Relaxed structures from a DFT study of these cases:
- an O vacancy with 2 N in place of 2 O beside it near the interface of Al2O3 on As-terminated In0.5Ga0.5As(001)
- an O vacancy near the interface of Al2O3 on As-terminated In0.5Ga0.5As(001)

They can include metastable forms and reference structures, such as a clean host or a free molecule. Learned potentials proposed many of the starting structures, and made any amorphous part.

A periodic cell (Al58As56Ga24H4In24N2O78, charge -2), relaxed in r2SCAN:
246
Lattice="11.849 0 0 0 11.7451 0 -0.5169 -0.4714 31.2563" pbc="T T T"
As 0.931 0.75 0.244
As 7.95 2.134 0.191
As 4.145 4.736 0.197
As 8.12 7.749 0.273
As 10.641 4.842 0.402
H 5.244 5.767 0.399
As 0.663 6.508 0.479
As 3.468 9.364 0.64
As 9.607 9.715 0.638
In 11.804 2.772 1.568
In 5.738 2.958 1.645
In 5.798 8.73 1.553
Ga 2.656 11.48 1.613
Ga 8.525 0.034 1.708
Ga 2.623 5.727 1.887
Ga 9.011 5.944 1.87
In 11.701 8.613 1.876
As 4.131 1.317 3
As 10.083 1.393 3.103
As 7.39 4.418 3.114
As 4.191 7.194 3.178
As 7.269 10.19 3.196
As 1.433 4.124 3.295
As 1.401 10.133 3.306
As 10.151 7.292 3.517
Ga 8.694 2.83 4.578
In 5.672 11.67 4.636
Ga 2.865 2.723 4.666
In 5.721 5.719 4.692
Ga 2.819 8.637 4.675
In 11.589 11.62 4.664
In 11.733 5.645 4.779
Ga 8.661 8.756 4.763
As 1.441 1.284 6.115
As 7.34 1.354 6.083
As 4.149 10.143 6.134
As 4.188 4.189 6.163
As 10.042 4.217 6.154
As 1.476 7.176 6.17
As 7.303 7.222 6.158
As 10.055 10.171 6.204
Ga 8.688 -0.102 7.608
In 11.696 2.76 7.598
Ga 2.814 5.683 7.606
Ga 8.692 5.736 7.6
In 11.684 8.643 7.624
Ga 2.78 11.569 7.619
In 5.782 2.758 7.657
In 5.735 8.69 7.65
As 4.168 1.27 9.094
As 10.09 1.306 9.065
As 1.433 4.243 9.065
As 7.356 4.273 9.096
As 4.159 7.149 9.065
As 10.066 7.175 9.081
As 1.436 10.105 9.096
As 7.357 10.162 9.086
Ga 2.804 2.768 10.528
Ga 8.748 2.789 10.523
Ga 2.795 8.587 10.544
In 5.78 -0.16 10.619
In 5.73 5.712 10.591
In 11.646 5.67 10.555
Ga 8.714 8.677 10.56
In -0.169 11.581 10.559
As 1.416 1.35 11.989
As 7.404 1.371 12.02
As 4.167 4.183 12.04
As 10.1 4.166 12.046
As 1.4 7.128 11.995
As 7.337 7.196 12.014
As 4.215 10.006 11.987
As 10.101 10.124 12.033
Ga 2.833 -0.194 13.301
Ga 8.68 5.662 13.422
Ga 8.794 -0.065 13.499
Ga 2.719 5.612 13.466
In -0.168 8.605 13.502
In -0.15 2.738 13.62
In 5.838 2.8 13.58
In 5.788 8.609 13.625
As 4.195 1.186 14.789
As 1.455 10.205 14.779
As 4.059 7.038 14.908
As 10.012 7.082 14.862
As 7.453 10.235 14.911
As 1.431 4.2 15.107
As 7.369 4.353 15.075
As 10.146 1.287 15.158
Ga 2.89 8.8 16.21
Ga 8.798 8.694 16.328
In 5.682 -0.231 16.43
Ga 2.817 2.467 16.395
In 11.549 5.689 16.485
Ga 8.78 2.905 16.557
In 5.559 5.651 16.601
In -0.05 11.447 16.61
As 0.802 7.902 17.436
As 6.629 7.878 17.542
As 4.554 3.482 17.748
H 8.444 0.313 17.82
As 2.175 0.51 17.755
As 7.342 1.357 17.85
As 4.667 9.518 17.797
As 10.693 9.389 17.896
As 10.002 4.48 18.22
H 1.156 7.639 18.886
Al 3.039 3.977 19.463
O 9.691 11.441 19.726
O 1.425 4.661 19.758
O 0.037 1.915 19.87
Al -0.134 3.707 19.863
Al 1.609 1.031 20.045
Al 8.401 5.715 19.954
Al 6.916 8.013 19.971
O 6.946 9.796 20.025
O 4.569 0.377 20.285
Al 7.494 1.798 20.332
O 8.703 7.574 20.338
Al 10.47 1.005 20.482
O 9.208 2.273 20.515
Al 8.361 10.728 20.511
O 2.764 2.481 20.62
O 3.853 5.149 20.578
O 6.073 2.816 20.719
Al 5.676 10.887 20.71
Al 4.504 1.974 20.784
Al 5.607 5.779 20.801
O 7.181 0.21 21.068
Al 2.18 5.857 21.065
N 5.58 7.548 21.096
O 1.135 -0.144 21.234
O 2.625 7.547 21.437
N 8.916 5.002 21.512
O 11.31 3.673 21.642
O 0.394 6.387 21.577
Al 9.76 8.239 21.65
O 11.48 8.888 21.827
O 9.069 9.884 21.894
Al 9.354 3.349 21.968
Al 4.22 8.297 21.987
O 4.735 10.102 22.048
O 10.564 0.687 22.263
Al 0.575 10.416 22.345
Al 1.052 7.872 22.367
O 4.416 2.662 22.527
Al 6.19 3.37 22.471
O 1.99 4.784 22.527
O 6.266 5.136 22.461
O 7.776 2.51 22.569
Al 0.169 4.992 22.592
Al 2.727 3.232 22.768
Al 8.014 5.834 22.803
O 9.139 7.266 23.024
O 1.853 9.442 23.041
Al 11.437 1.898 23.247
Al 9.696 10.816 23.247
O 1.298 2.382 23.308
Al 4.772 11.012 23.603
O 10.068 2.953 23.659
O 4.042 7.779 23.745
O 5.897 0.772 23.797
O 11.361 10.679 23.846
O 8.465 0.028 24.037
Al 7.493 1.507 23.994
O 3.536 0.564 24.143
O 1.185 7.33 24.085
O 6.153 3.212 24.339
O 8.359 4.869 24.343
O 11.441 5.164 24.296
Al 4.65 1.993 24.435
O 6.095 10.02 24.399
O 7.008 6.904 24.502
Al 2.533 8.616 24.532
O 3.207 3.316 24.629
O 8.977 9.424 24.588
Al 8.697 7.691 24.687
Al 9.949 4.276 24.836
Al 5.284 7.202 24.83
O 3.722 10.015 24.868
O -0.054 1.419 24.963
Al 6.673 4.859 25
Al 7.67 10.474 24.986
Al 1.511 2.389 25.195
O 4.996 5.498 25.268
Al 0.773 6.119 25.307
Al -0.157 -0.258 25.366
Al 2.994 -0.255 25.676
O 7.919 1.721 25.782
Al 3.54 4.631 25.807
O 2.418 5.921 25.959
O 9.538 6.997 26.01
Al 5.268 9.88 26.006
O 1.324 10.79 25.951
O 0.969 3.677 26.241
O 2.437 1.33 26.307
O 4.931 2.037 26.268
O 2.185 8.47 26.304
O 9.878 3.492 26.421
O 5.239 8.134 26.353
O 10.32 0.073 26.482
Al 9.545 1.708 26.556
Al 6.566 2.483 26.644
O 7.059 10.287 26.625
O 6.823 4.243 26.672
O 0.272 6.724 26.927
O 4.378 11.151 26.9
Al 10.575 7.584 27.251
O 11.129 9.28 27.283
Al 1.116 9.591 27.333
Al 3.503 2.068 27.525
O 3.465 3.884 27.465
Al 2.13 7.022 27.456
Al 1.099 3.675 27.974
Al 10.612 10.863 27.985
Al 5.185 7.666 28.074
Al 9.683 3.758 28.245
O 9.379 1.978 28.339
O 6.895 2.116 28.333
Al 6.751 4.912 28.289
O 3.812 6.572 28.264
Al 7.664 10.072 28.276
O 6.579 6.643 28.444
O 8.379 8.525 28.431
O 0.448 11.157 28.401
O 1.834 2.157 28.643
O 11.338 4.142 28.67
O 8.456 4.956 28.74
O 1.673 5.315 28.714
O 1.771 8.491 28.657
O 9.032 11.17 28.709
Al 4.74 11.276 28.654
O 4.702 9.207 28.82
O 4.449 1.389 28.905
O 10.33 6.807 28.856
Al 3.601 4.929 28.964
O 6.533 11.252 29.018
Al 7.99 0.89 29.127
Al 8.427 6.898 29.092
O 5.421 4.162 29.178
O 2.972 11.086 29.22
Al -0.087 5.771 29.31
Al 1.538 0.493 29.354
Al 5.691 2.42 29.625
Al 3.049 9.32 29.589
H 9.511 9.429 30.462

A periodic cell (Al58As56Ga24H4In24N2O78), relaxed in r2SCAN:
246
Lattice="11.849 0 0 0 11.7451 0 -0.5169 -0.4714 31.2563" pbc="T T T"
As 7.99 2.126 0.126
As 0.866 0.676 0.227
As 4.149 4.734 0.219
As 8.108 7.804 0.244
As 10.593 4.818 0.436
H 5.245 5.766 0.438
As 0.625 6.485 0.555
As 9.608 9.746 0.618
As 3.394 9.309 0.665
In 11.775 2.725 1.553
In 5.74 2.905 1.613
In 5.744 8.745 1.559
Ga 2.602 11.443 1.621
Ga 8.516 0.035 1.704
Ga 2.605 5.703 1.913
Ga 8.966 5.941 1.867
In 11.668 8.613 1.897
As 4.094 1.288 2.979
As 10.056 1.379 3.114
As 7.355 4.39 3.098
As 4.164 7.175 3.194
As 7.247 10.178 3.185
As 1.398 4.081 3.286
As 1.364 10.114 3.336
As 10.099 7.287 3.516
Ga 8.657 2.812 4.574
In 5.624 11.637 4.618
Ga 2.826 2.683 4.658
In 11.686 5.613 4.75
In 5.68 5.674 4.685
Ga 2.78 8.606 4.689
In 11.539 11.593 4.677
Ga 8.608 8.729 4.769
As 1.398 1.255 6.121
As 7.294 1.322 6.068
As 4.111 10.115 6.141
As 4.143 4.151 6.157
As 10.002 4.195 6.151
As 1.425 7.133 6.161
As 7.256 7.179 6.159
As 10.002 10.141 6.209
In 5.733 2.714 7.639
In 11.645 2.731 7.592
Ga 2.762 5.638 7.59
Ga 8.646 5.698 7.598
In 5.685 8.644 7.644
In 11.634 8.601 7.604
Ga 2.729 11.533 7.615
Ga 8.629 11.612 7.597
As 4.117 1.238 9.092
As 10.028 1.273 9.06
As 1.388 4.202 9.068
As 7.307 4.217 9.092
As 4.101 7.101 9.06
As 10.02 7.141 9.078
As 1.381 10.059 9.089
As 7.305 10.123 9.082
Ga 2.75 2.723 10.524
Ga 8.68 2.73 10.525
In 11.603 5.638 10.535
Ga 2.734 8.536 10.525
Ga 8.664 8.639 10.538
In 11.614 11.538 10.53
In 5.669 5.646 10.562
In 5.71 11.534 10.598
As 1.366 1.276 11.977
As 7.324 1.297 12.036
As 10.056 4.122 12.018
As 1.342 7.094 12.008
As 7.274 7.148 11.972
As 4.144 9.955 11.978
As 10.051 10.081 12.034
As 4.108 4.139 12.054
Ga 8.634 5.627 13.345
Ga 2.747 11.465 13.301
Ga 8.709 -0.156 13.49
Ga 2.668 5.583 13.462
In -0.202 8.595 13.51
In -0.192 2.689 13.56
In 5.734 2.707 13.582
In 5.722 8.545 13.57
As 4.081 1.073 14.821
As 9.931 7.068 14.816
As 3.983 7.051 14.931
As 7.382 10.104 14.938
As 1.414 10.154 14.88
As 7.289 4.346 14.971
As 10.093 1.228 15.09
As 1.39 4.134 15.076
Ga 8.673 2.852 16.345
In 11.533 5.697 16.333
Ga 2.741 2.411 16.409
Ga 8.728 8.582 16.376
Ga 2.837 8.74 16.352
In 5.555 11.323 16.398
In 5.462 5.581 16.508
In -0.197 11.399 16.619
As 0.704 7.842 17.516
H 8.37 0.253 17.645
As 7.252 1.285 17.62
As 4.584 3.402 17.607
As 6.604 7.667 17.717
As 1.898 0.57 17.892
As 10.593 9.332 17.933
As 9.987 4.43 18.027
As 4.693 9.382 18.002
H 0.986 7.481 18.963
Al 3.133 3.998 19.328
O 9.681 -0.178 19.598
Al -0.125 3.985 19.689
O 1.51 4.719 19.761
Al 7.402 1.704 19.995
Al 7.025 7.805 20.142
Al 1.595 1.284 20.168
O 3.937 5.298 20.237
Al 9.241 5.593 20.177
O 7.043 9.579 20.194
O -0.023 2.244 20.278
O 4.584 0.325 20.448
Al 10.321 1.199 20.354
O 9.031 2.407 20.378
O 2.921 2.524 20.412
O 8.914 7.387 20.413
Al 8.443 10.671 20.386
O 6.088 2.715 20.727
Al 5.722 10.808 20.667
O 7.23 0.152 20.837
Al 4.495 1.905 21.022
O 10.717 4.761 21.007
Al 2.326 5.843 21.073
N 8.106 4.86 21.418
O 2.816 7.576 21.405
N 5.922 7.179 21.542
O 1.117 0.35 21.675
Al 4.852 5.656 21.717
Al 9.873 8.289 21.741
O -0.206 8.803 21.817
O 9.234 9.951 21.822
Al 9.305 3.447 21.87
Al 6.842 3.629 22.025
O 0.801 6.117 22.001
O 4.861 9.995 22.042
O 10.462 0.816 22.098
Al 4.392 8.275 22.106
Al 1.238 7.837 22.43
Al 0.699 10.462 22.383
O 3.294 5.202 22.544
O 1.197 3.365 22.609
Al 0.047 1.876 22.68
O 4.257 2.535 22.677
O 8.004 2.509 22.726
Al -0.114 4.716 22.704
Al 7.514 6.188 22.686
O 6.004 4.901 22.905
O 10.66 3.233 22.959
Al 2.893 3.588 22.986
O 9.09 7.223 22.959
O 2.002 9.5 22.988
Al 9.788 11.176 22.982
Al 4.839 10.945 23.613
O 5.945 0.659 23.692
O 11.355 10.781 23.71
O 4.07 7.759 23.809
O 8.49 -0.048 23.995
Al 7.482 1.478 24.047
O 3.583 0.501 24.219
O 1.212 7.539 24.183
O 8.315 4.929 24.311
O 0.568 1.421 24.373
Al 4.736 1.874 24.383
O 11.367 5.317 24.421
O 6.942 6.985 24.369
O 6.162 9.937 24.376
O 6.268 2.933 24.57
Al 2.579 8.701 24.613
Al 8.661 7.56 24.676
O 2.97 3.358 24.768
O 9.025 9.214 24.806
Al 6.6 4.67 24.88
Al 5.27 7.166 24.936
O 3.821 9.987 24.9
Al 7.769 10.349 24.927
Al 0.051 -0.096 25.145
Al 9.782 5.006 25.306
O 4.966 5.449 25.322
Al 0.71 6.326 25.332
Al 1.586 2.377 25.48
Al 3.082 -0.295 25.749
O 8.024 1.66 25.805
O 1.379 10.723 25.808
Al 3.495 4.662 25.924
O 2.277 5.864 26.023
O 9.542 6.709 25.98
Al 5.375 9.86 26.02
O 10.66 0.439 26.328
O 4.867 2.007 26.288
O 5.297 8.12 26.415
O 2.289 8.46 26.382
O 2.445 1.218 26.482
Al 6.561 2.483 26.521
O 0.75 3.435 26.495
O 9.802 3.697 26.515
Al 9.587 1.894 26.588
O 6.827 4.264 26.644
O 7.118 10.274 26.571
O 0.18 6.892 26.929
O 4.456 11.084 26.948
O 11.115 9.374 27.186
Al 10.408 7.707 27.337
Al 1.119 9.575 27.301
O 3.415 3.859 27.533
Al 2.066 7.005 27.543
Al 3.549 2.029 27.633
Al 10.747 11.033 27.782
Al 5.158 7.661 28.134
O 6.922 2.063 28.227
Al 1.076 3.633 28.17
O 8.623 8.417 28.156
Al 7.828 10.009 28.15
Al 6.743 4.94 28.251
O 3.806 6.536 28.268
O 0.564 11.18 28.31
O 9.432 2.013 28.371
Al 9.683 3.793 28.397
O 6.592 6.682 28.47
O 9.13 11.203 28.453
O 1.627 5.37 28.741
O 1.722 8.499 28.691
Al 4.819 11.194 28.706
O 1.912 2.156 28.806
O 8.424 4.984 28.788
O 11.334 4.135 28.853
O 10.335 6.784 28.902
O 4.689 9.18 28.9
Al 8.018 0.846 29.03
O 4.538 1.325 28.955
Al 3.631 4.911 29.023
O 6.661 11.121 28.987
Al 8.443 6.879 29.133
O 5.447 4.142 29.156
O 3.026 11.077 29.279
Al 1.589 0.46 29.403
Al -0.096 5.793 29.411
Al 5.791 2.399 29.576
Al 3.013 9.314 29.629
H 9.528 9.495 30.445

A periodic cell (Al58As56Ga24H4In24N2O78, charge -1, net moment 1 μB), relaxed in r2SCAN:
246
Lattice="11.849 0 0 0 11.7451 0 -0.5169 -0.4714 31.2563" pbc="T T T"
As 0.907 0.714 0.234
As 7.958 2.105 0.208
As 4.144 4.719 0.211
As 8.118 7.745 0.262
As 10.64 4.827 0.408
H 5.247 5.745 0.415
As 0.663 6.494 0.501
As 3.453 9.334 0.637
As 9.607 9.704 0.632
In 5.79 8.72 1.547
In 11.8 2.747 1.563
Ga 2.643 11.454 1.603
Ga 8.525 0.016 1.716
In 5.736 2.931 1.655
Ga 2.623 5.709 1.901
Ga 9.005 5.931 1.865
In 11.694 8.603 1.882
As 4.12 1.292 2.997
As 10.084 1.375 3.108
As 7.389 4.401 3.112
As 4.192 7.18 3.182
As 7.266 10.17 3.195
As 1.427 4.098 3.294
As 1.399 10.117 3.31
As 10.142 7.276 3.515
Ga 8.694 2.815 4.575
In 5.666 11.65 4.63
Ga 2.862 2.701 4.664
In 5.72 5.701 4.69
Ga 2.817 8.621 4.676
In 11.588 11.603 4.665
In 11.728 5.627 4.771
Ga 8.656 8.738 4.763
As 1.441 1.265 6.118
As 7.337 1.336 6.078
As 4.147 10.126 6.137
As 4.186 4.171 6.159
As 10.04 4.202 6.154
As 1.472 7.156 6.166
As 7.302 7.201 6.159
As 10.053 10.154 6.202
In 5.781 2.741 7.648
In 11.695 2.745 7.59
Ga 2.812 5.665 7.597
Ga 8.691 5.72 7.598
In 11.684 8.626 7.615
In 5.734 8.672 7.644
Ga 2.779 11.552 7.618
Ga 8.686 11.628 7.6
As 4.167 1.257 9.093
As 10.088 1.291 9.061
As 1.434 4.225 9.061
As 7.356 4.25 9.095
As 4.158 7.131 9.061
As 10.067 7.162 9.08
As 1.435 10.086 9.096
As 7.357 10.145 9.081
Ga 2.803 2.753 10.521
Ga 8.748 2.768 10.517
In 11.65 5.656 10.539
Ga 2.797 8.569 10.535
Ga 8.716 8.666 10.549
In -0.17 11.569 10.548
In 5.73 5.693 10.577
In 5.779 11.568 10.605
As 1.417 1.333 11.987
As 7.405 1.345 12.019
As 4.167 4.169 12.039
As 10.104 4.153 12.036
As 1.405 7.107 11.989
As 7.337 7.182 12.001
As 4.214 9.993 11.982
As 10.102 10.114 12.033
Ga 2.832 11.535 13.294
Ga 8.688 5.655 13.393
Ga 8.79 -0.086 13.499
Ga 2.722 5.598 13.46
In -0.156 8.595 13.48
In -0.146 2.732 13.602
In 5.833 2.775 13.559
In 5.789 8.594 13.602
As 4.2 1.161 14.789
As 10.021 7.072 14.843
As 1.462 10.184 14.779
As 4.051 7.044 14.906
As 7.456 10.198 14.921
As 7.357 4.359 15.042
As 1.444 4.175 15.107
As 10.146 1.289 15.153
Ga 2.895 8.796 16.232
Ga 8.828 8.672 16.322
Ga 2.826 2.435 16.395
In -0.254 5.718 16.443
In 5.668 11.462 16.418
Ga 8.732 2.896 16.499
In 5.537 5.632 16.558
In -0.055 11.438 16.584
As 0.803 7.916 17.46
As 6.664 7.81 17.569
As 4.559 3.488 17.745
H 8.434 0.324 17.802
As 2.16 0.48 17.75
As 7.319 1.356 17.813
As 4.683 9.479 17.842
As 10.688 9.396 17.897
As 10.037 4.528 18.199
H 1.134 7.623 18.909
Al 3.016 3.98 19.43
O 9.712 -0.228 19.729
O 1.423 4.709 19.747
O 0.031 2.001 19.839
Al -0.134 3.785 19.873
Al 8.741 5.839 19.936
Al 1.583 1.064 20.014
Al 6.952 8.042 19.984
O 6.972 9.809 20.037
O 4.581 0.387 20.288
Al 7.468 1.833 20.26
Al 10.439 1.141 20.415
O 8.762 7.64 20.372
O 9.157 2.376 20.485
O 2.756 2.48 20.512
Al 8.382 10.767 20.476
O 3.818 5.156 20.568
O 6.058 2.829 20.721
Al 5.696 10.914 20.71
Al 4.473 1.988 20.772
Al 5.47 5.77 20.92
O 7.204 0.247 21.03
Al 2.16 5.88 21.048
N 5.644 7.527 21.119
O 1.085 -0.082 21.229
O 2.657 7.559 21.422
N 8.782 5.041 21.508
O 11.282 3.751 21.649
O 0.4 6.413 21.577
Al 9.781 8.326 21.745
O -0.337 8.912 21.825
O 9.107 9.987 21.908
Al 9.297 3.401 22
Al 4.252 8.308 21.99
O 4.768 10.096 22.036
O 10.511 0.896 22.221
Al 0.622 10.431 22.327
O 6.191 5.104 22.444
Al 1.081 7.895 22.362
O 4.374 2.675 22.507
Al 6.172 3.332 22.485
O 2.007 4.831 22.532
O 7.778 2.512 22.611
Al 0.189 5.033 22.624
Al 7.919 5.903 22.835
Al 2.748 3.308 22.878
O 9.143 7.283 23.046
O 1.89 9.462 23.025
Al 9.774 11.171 23.026
Al 11.431 2.044 23.262
O 1.296 2.462 23.336
Al 4.794 11.008 23.605
O 10.063 3.077 23.686
O 4.064 7.771 23.733
O 11.339 10.783 23.741
O 5.894 0.78 23.761
O 8.486 -0.006 24.038
Al 7.491 1.478 24.015
O 3.54 0.555 24.145
O 1.209 7.357 24.074
O 6.11 3.204 24.338
O 8.308 4.871 24.333
O -0.387 5.208 24.312
O 6.999 6.891 24.429
O 6.127 10.031 24.392
Al 4.648 1.974 24.464
Al 2.558 8.626 24.533
O 3.227 3.325 24.67
Al 5.294 7.199 24.838
Al 8.715 7.598 24.755
O -0.078 1.442 24.94
Al 9.926 4.399 24.907
O 8.982 9.278 24.865
O 3.748 10.01 24.855
Al 6.651 4.8 25.038
Al 7.731 10.401 24.998
Al 1.49 2.383 25.233
Al -0.18 -0.25 25.322
O 5.006 5.5 25.303
Al 0.788 6.163 25.311
Al 2.987 -0.275 25.673
O 7.915 1.71 25.784
Al 3.55 4.635 25.858
O 1.299 10.765 25.889
O 2.422 5.918 25.96
O 9.597 6.752 25.991
Al 5.298 9.894 26.009
O 2.429 1.309 26.309
O 4.934 2 26.284
O 0.964 3.661 26.277
O 2.208 8.468 26.3
O 9.859 3.507 26.441
O 5.269 8.137 26.35
O 10.323 0.077 26.464
Al 9.546 1.715 26.563
O 7.035 10.337 26.631
Al 6.565 2.432 26.69
O 6.812 4.195 26.7
O 0.288 6.74 26.926
O 4.357 11.129 26.907
Al 10.555 7.536 27.24
O 11.115 9.242 27.254
Al 1.101 9.571 27.31
Al 3.493 2.04 27.548
O 3.472 3.861 27.489
Al 2.129 7.018 27.469
Al 10.608 10.832 27.949
Al 1.092 3.656 28.006
Al 5.182 7.652 28.072
O 9.378 1.96 28.344
Al 9.678 3.743 28.272
Al 6.743 4.89 28.314
O 3.811 6.551 28.258
O 8.397 8.479 28.343
Al 7.67 10.042 28.255
O 6.896 2.071 28.365
O 6.571 6.622 28.444
O 0.451 11.125 28.364
O 1.761 8.478 28.647
O 1.834 2.129 28.651
O 11.334 4.122 28.698
O 1.669 5.299 28.73
O 9.038 11.135 28.694
Al 4.74 11.243 28.665
O 8.447 4.94 28.758
O 4.691 9.186 28.821
O 4.452 1.36 28.917
O 10.331 6.78 28.857
Al 3.598 4.914 28.988
O 6.538 11.203 29.04
Al 7.996 0.845 29.148
Al 8.427 6.879 29.093
O 5.421 4.132 29.2
O 2.966 11.066 29.227
Al -0.092 5.75 29.343
Al 1.526 0.457 29.352
Al 3.036 9.3 29.588
Al 5.688 2.389 29.653
H 9.518 9.424 30.458

A periodic cell (Al58As56Ga24H4In24N2O78, charge -1, net moment 1 μB), relaxed in r2SCAN:
246
Lattice="11.849 0 0 0 11.7451 0 -0.5169 -0.4714 31.2563" pbc="T T T"
As 7.976 2.19 0.114
As 0.905 0.722 0.24
As 4.183 4.752 0.197
As 8.122 7.764 0.272
As 10.637 4.839 0.403
H 5.278 5.787 0.405
As 0.659 6.508 0.498
As 9.619 9.721 0.637
As 3.463 9.364 0.653
In 11.804 2.763 1.56
In 5.766 2.941 1.607
In 5.794 8.744 1.568
Ga 2.651 11.481 1.617
Ga 8.541 0.05 1.688
Ga 2.637 5.727 1.881
Ga 9.009 5.934 1.873
In 11.703 8.61 1.896
As 4.143 1.313 2.987
As 10.085 1.395 3.106
As 7.393 4.4 3.111
As 4.197 7.19 3.188
As 7.289 10.192 3.193
As 1.445 4.112 3.284
As 1.404 10.13 3.318
As 10.15 7.278 3.521
Ga 8.695 2.82 4.586
In 5.673 11.656 4.629
Ga 2.874 2.708 4.66
In 5.725 5.698 4.69
Ga 2.82 8.628 4.686
In 11.584 11.608 4.669
In 11.741 5.626 4.773
Ga 8.665 8.738 4.771
As 1.45 1.267 6.118
As 7.344 1.332 6.089
As 4.156 10.13 6.145
As 4.195 4.169 6.168
As 10.054 4.199 6.162
As 1.479 7.154 6.176
As 7.316 7.188 6.165
As 10.062 10.15 6.213
In 11.705 2.738 7.603
Ga 2.821 5.66 7.608
Ga 8.706 5.705 7.618
In 11.69 8.619 7.633
In 5.742 8.659 7.641
Ga 2.781 11.551 7.631
Ga 8.691 11.617 7.612
In 5.786 2.732 7.662
As 4.175 1.249 9.114
As 10.1 1.274 9.07
As 1.446 4.215 9.076
As 7.371 4.227 9.116
As 4.176 7.119 9.071
As 10.082 7.147 9.106
As 1.443 10.075 9.118
As 7.364 10.121 9.085
Ga 2.81 2.748 10.548
Ga 8.759 2.731 10.544
In -0.174 5.643 10.572
In 5.74 5.671 10.591
Ga 2.822 8.557 10.551
Ga 8.713 8.64 10.568
In -0.175 11.549 10.575
In 5.784 11.534 10.612
As 1.433 1.305 12.003
As 7.414 1.28 12.039
As 10.117 4.129 12.047
As 1.458 7.086 12.017
As 7.332 7.16 12.029
As 4.231 9.971 12.019
As 4.183 4.16 12.073
As 10.086 10.088 12.056
Ga 2.849 11.521 13.33
Ga 8.686 5.618 13.407
Ga 2.782 5.605 13.533
In -0.131 8.581 13.46
Ga 8.755 -0.163 13.566
In -0.129 2.705 13.61
In 5.833 2.712 13.556
In 5.788 8.558 13.654
As 4.229 1.111 14.846
As 10.086 7.029 14.796
As 1.468 10.158 14.79
As 7.367 4.265 15.019
As 7.443 10.097 15.045
As 10.147 1.249 15.136
As 1.482 4.14 15.114
As 4.088 7.05 15.054
Ga 8.926 8.556 16.342
Ga 2.78 8.756 16.33
Ga 2.876 2.44 16.418
In -0.264 5.635 16.422
Ga 8.775 2.849 16.507
In -0.082 11.39 16.549
In 5.636 11.371 16.523
In 5.644 5.564 16.6
As 0.73 7.843 17.497
As 7.26 7.285 17.736
H 8.415 0.283 17.847
As 2.044 0.578 17.836
As 7.301 1.318 17.805
As 4.529 3.485 17.862
As 10.698 9.402 17.905
As 10 4.447 18.097
As 4.096 9.891 18.051
H 1.093 7.586 18.942
Al 8.605 6.145 19.436
Al 5.918 8.465 19.371
Al 3.004 4.077 19.542
O 9.694 -0.247 19.827
O 1.391 4.793 19.829
O 0.007 2.151 19.897
Al -0.237 3.936 19.852
O 6.806 9.924 19.923
Al 1.531 1.197 20.12
O 9.705 7.305 20.083
Al 7.435 1.826 20.22
O 4.545 0.479 20.37
Al 10.427 1.178 20.38
O 9.09 2.42 20.412
Al 8.333 10.696 20.494
O 2.708 2.569 20.683
O 3.858 5.169 20.705
N 7.522 5.468 20.737
Al 4.463 2.085 20.829
O 6.083 2.821 20.822
Al 5.68 11.038 20.807
N 5.377 7.601 20.866
Al 5.66 5.83 20.989
O 7.23 0.256 21.104
Al 2.155 5.938 21.146
O 0.973 0.029 21.283
O 2.587 7.634 21.487
Al 9.965 8.133 21.519
O 10.91 4.125 21.551
O 0.374 6.526 21.673
O 9.034 9.709 21.807
O -0.346 9.002 21.939
Al 4.186 8.358 21.985
Al 9.513 2.939 22.1
O 4.746 10.146 22.078
O 10.488 1.335 22.16
Al 1.071 7.984 22.439
Al 0.572 10.52 22.367
Al 7.908 5.831 22.464
O 4.378 2.714 22.58
Al 6.205 3.344 22.56
O 1.886 4.814 22.557
Al 0.084 5.113 22.633
O 7.858 2.538 22.7
Al 2.693 3.297 22.833
O 6.116 5.142 22.771
O 9.14 7.127 22.836
O 1.855 9.578 23.089
Al 9.579 10.353 23.344
O 1.269 2.425 23.376
Al 11.453 1.932 23.468
Al 4.756 11.032 23.645
O 4.041 7.841 23.743
O 11.225 10.919 23.733
O 5.888 0.779 23.75
O 10.193 3.122 23.804
O 8.449 -0.202 23.99
Al 7.543 1.325 23.96
O 8.377 4.995 24.088
O 1.19 7.463 24.146
O 3.528 0.591 24.177
O 11.437 5.318 24.332
O 6.135 3.197 24.405
O 6.064 10.016 24.441
Al 4.635 2.017 24.457
O 6.94 6.946 24.587
Al 8.684 7.401 24.582
Al 2.533 8.699 24.584
O 8.942 9.182 24.575
O 3.172 3.351 24.674
Al 6.605 4.965 24.804
Al 9.912 4.505 24.913
Al 5.218 7.24 24.895
O 3.718 10.056 24.905
Al 7.658 10.303 25.035
O -0.046 1.453 25.126
Al 1.532 2.438 25.28
O 4.931 5.536 25.291
Al 0.771 6.229 25.342
Al -0.21 -0.251 25.375
Al 2.974 -0.228 25.708
O 7.97 1.694 25.687
Al 3.505 4.67 25.852
O 9.61 6.788 25.919
O 1.284 10.777 25.888
O 2.394 5.968 25.993
Al 5.243 9.901 26.06
O 4.928 2.071 26.275
O 0.953 3.714 26.292
O 10.245 0.048 26.445
O 2.434 1.339 26.358
O 9.811 3.583 26.431
O 5.165 8.167 26.4
O 2.21 8.51 26.357
Al 9.571 1.763 26.513
Al 6.598 2.584 26.465
O 6.887 4.352 26.53
O 7.061 10.217 26.659
O 4.371 11.186 26.928
O 0.259 6.796 26.954
Al 10.507 7.57 27.244
O 11.086 9.283 27.232
Al 1.084 9.595 27.337
O 3.433 3.903 27.494
Al 2.11 7.047 27.517
Al 3.527 2.087 27.555
Al 1.104 3.699 28.021
Al 10.588 10.867 27.962
Al 5.159 7.695 28.116
O 6.929 2.151 28.182
Al 6.758 4.967 28.171
O 9.417 1.98 28.3
Al 9.673 3.779 28.257
O 3.797 6.597 28.306
Al 7.686 10.046 28.308
O 6.578 6.691 28.432
O 8.465 8.498 28.354
O 0.434 11.169 28.353
O 1.836 2.174 28.678
O 11.33 4.15 28.696
O 8.433 4.975 28.727
O 1.656 5.356 28.736
O 1.736 8.527 28.691
O 9.03 11.167 28.712
Al 4.743 11.303 28.683
O 4.486 1.414 28.919
O 10.316 6.792 28.856
O 4.69 9.243 28.854
Al 7.992 0.916 29.045
Al 3.623 4.946 28.989
O 6.546 11.256 29.001
O 5.451 4.197 29.093
Al 8.423 6.893 29.118
O 2.961 11.122 29.232
Al -0.101 5.78 29.338
Al 1.515 0.506 29.356
Al 5.773 2.464 29.52
Al 3.025 9.357 29.611
H 9.551 9.42 30.466
